Within rev-vdW-DF2, the reaction Ir(MeCp)(chd)* + O* → Ir(cyclo[CH2CHCHCHCHCH])(MeCp)* + OH* on Ir(211) precovered with 7.7 O per nm² (1.82 nm² cell, chd: 1,3-cyclohexadiene) (remark: this method missed its lab check on clean surfaces' barriers; the barrier may be far too high, as the path may not begin at the reactant's lowest pose; it binds differently on the clean surface; the clean surface's cell may differ in width) is found to have a change in apparent activation energy relative to the clean surface, both measured from the gas phase of 3.46 eV.
V_O near the SiO2/polar-face 4H-SiC interface (model 3) (3.2 Å into the amorphous SiO2 from interface 1, the Si face, (0001), of 4H-SiC against SiO2, at a site bonded to 2 Si) was studied in r²SCAN (remark: one site in one model; one charge is only metastable; the same calculation in HSE06 missed its lab check), where its (+2/0) charge transition level above the VBM of 4H-SiC equals -0.50 eV, its (+1/0) charge transition level above the VBM of 4H-SiC equals -1.13 eV, its (0/-1) charge transition level above the VBM of 4H-SiC equals 5.17 eV, its (0/-2) charge transition level above the VBM of 4H-SiC equals 4.18 eV and its (-1/-2) charge transition level above the VBM of 4H-SiC equals 3.19 eV.
Within rev-vdW-DF2//r2SCAN+rVV10, the etch step (*Si)2(*SiCl)SnCl + Cl(g) → Sn-Cl-Si, with the radical bridging the two atoms whose bond has parted (Cl• breaking the Sn-Si back bond, from the Sn side; Sn in place of the reacting Si atom) on Si(100) 2×1 with both atoms of every dimer bearing one Cl (1.18 nm² cell) (remark: not checked against measurements; other bonds change too; without the halogen atom's spin-orbit coupling) is found to have a reaction energy referenced to the separated reactants of -1.42 eV.
the reaction Al(CH3)3* → Al(CH3)2* + CH3* on Al-terminated Al3Ta(110) precovered with 17.2 Al per nm² (1.4 nm² cell) was studied in r2SCAN+rVV10//rev-vdW-DF2 (remark: the same calculation in rev-vdW-DF2 missed its lab check on clean surfaces' barriers; the surface itself rearranges; the clean surface was searched harder than the layer; it binds differently on the clean surface; the clean surface's value is doubtful), where its change in apparent activation energy relative to the clean surface, both measured from the gas phase equals 0.60 eV.
Within PBEsol ΔSCF on r2SCAN geometries, Li_i-Al_Hf in m-hafnia (charge 0, atom: O with 1 Li at 2.00 Å, 1 Al at 2.01 Å and 2 Hf at 2.13 to 2.20 Å, 2.0 Å from the defect) (remark: such values missed their lab check) is found to have an O 1s core-level shift relative to the same site in the perfect crystal of -0.11 eV and an O 1s core-level shift with respect to the site-averaged pristine bulk value of -0.35 eV.
Ag at the Ir(111)‖3C-SiC(111) coincidence interface, SiC being Si-terminated (one solute atom per 0.77 nm², matched at 4:3 surface cells, rotated by 30°, SiC strained by 1.9% and 1.9%) was studied in r²SCAN (remark: this method missed its lab check; an idealized interface, with no sites tried inside the SiC; the conductor would break within itself first), where its Rice-Wang change in work of separation per solute atom, solute on the Ir fracture surface (negative if embrittling) equals -0.46 eV and its ΔW_sep (solute on the Ir fracture surface) equals -0.10 J/m2.
N_O-Cl_O in monoclinic zirconium dioxide [#14] (charge +1, spin 1/2, on the O site with 3 Zr at a mean 2.09 Å and the O site with 3 Zr at a mean 2.09 Å, about C1 symmetry, nucleus: Cl with 3 Zr at 2.42 to 2.63 Å and 3 O at 2.65 to 2.71 Å, part of the defect, 2.8 Å from the atom with the most spin) was studied in PBEsol on HSE06 geometries (remark: this charge is never the stable one; the isotropic part lacks core polarization; in a test radical the isotropic part was over 25% off the all-electron value), where its Fermi contact term for ³⁵Cl equals -0.40 MHz and its anisotropic ³⁵Cl hyperfine parameter b (A∥ = a + 2b) equals 0.76 MHz.
Within DD-r2SCAN, Ti_Hf-Mg_Hf in HZO (HfZrO4) [#7] (an ordered alloy, in its lowest form at each charge) (remark: the pair may not be bound; not checked against measurements) is found to have a relaxation volume for q = -3, E_F at the VBM of 3.0 Å3 and a relaxation volume in charge state -3 with the Fermi level at the conduction band minimum of -3.5 Å3.
Y-doped tetragonal (P42/nmc) ZrO2 with Y on 12.5% of cation sites and compensating vacancies on 3.12% of O sites (clamped to the polar phase's (001) plane at 0% biaxial strain, in its own lowest orientation, one quasi-random Zr28Y4O62 cell) was studied in LDA (remark: the same calculation in r2SCAN+rVV10 missed its lab check; a more distorted form of the stress-free polar phase is lower; the tetragonal cell is distorted, and is tetragonal only on average), where its energy referenced to the polar Pca21 film equals -42.6 meV per formula unit.
Within r²SCAN, an O atom (bonded to 4 In; 2.68 Å from the defect) at an O vacancy (charge +2; the missing O was bonded to 2 In, 1 Ga and 1 Zn; nearest metals In at 2.0 Å, Ga at 2.1 Å, In at 2.6 Å, Zn at 2.8 Å and Zn at 3.2 Å) in amorphous 3:1:2 indium-gallium-zinc oxide (remark: such values missed their lab check; a learned potential made the glass; includes a lasting rearrangement of the glass) is found to have a ¹⁷O QCC (C_Q) of 4.13 MHz and an electric field gradient asymmetry parameter of 0.13.
The reaction Br* + H* → HBr (ligand's removal by adsorbed hydrogen; following HBr → Br* + H*) on bare Ta(110) facet (1.23 nm² cell) was studied in rev-vdW-DF2//r2SCAN+rVV10 (remark: not checked against measurements; no saddle was found), where its barrier height equals 3.62 eV.
the GaAs(110) surface carrying 22.2 adsorbed fluorine atoms per nm², with no adsorbates beforehand (1.35 nm² cell) was studied in rev-vdW-DF2//r2SCAN+rVV10 (remark: a rebuilt layer, which a real surface needn't reach; r2SCAN+rVV10 missed its lab check on level shifts), where its ΔE_vac vs. the unmodified surface (referenced to the potential deep in the slab) equals 2.39 eV.